DFT results

## tetragonal RhLaMgSi2(100) (I-4m2, tetragonal), d_slab = 10.3 Å
vdW-DF-cx results
remark: doubtful: it includes the strain energy of another functional's geometry
specific surface energy: 1.7 J m-2

## hexagonal Al3Ni2CoZr3(10-10) (P-62m, hexagonal), d_slab = 17.6 Å
MS-B86bl results
remark: doubtful: it includes the strain energy of another functional's geometry
specific surface energy: 2.1 J m-2

## tetragonal WTa5(110) (P4/mmm, tetragonal), d_slab = 9.2 Å
HISS results
remark: doubtful: it includes the strain energy of another functional's geometry
specific surface energy: 2.9 J m-2

## Au3Ag2In2 (C2/m), (100) surface, 17.7 Å film
PBEsol results
specific surface energy: 0.8 J m-2